We ran r2SCAN+D3(BJ) on a neutral Ti vacancy (V_Ti) in titanium palladium antimonide (TiPd₅Sb) [P4/mmm] (28-atom supercell, referenced to the pure elements) (remark: doubtful: it includes the strain energy of another functional's geometry) and found that its formation energy is 2.67 eV. We ran HSE06 hybrid DFT on a substitutional Ag impurity at the Au site (Ag_Au) in ordered Rb₀.₅K₀.₅AuS [Amm2] (doped with 25% silver) and found that its lattice constant a is 6.684 Å, its lattice constant b is 6.571 Å, its lattice constant c is 8.207 Å, its mean distance from the doped site to its 2 nearest neighbours is 2.366 Å and its change in volume per atom is -1.375 %. When an intermetallic YScAuAg(1 1 0) slab [P4mm] (t_film = 4.9 Å) is calculated with DFT (PBEsol), the surface energy is 1.15 J/m². When F1 O2 Se1 Tl1 [P2₁/m] is calculated with mBJ, the calculated band gap is 4.16 eV.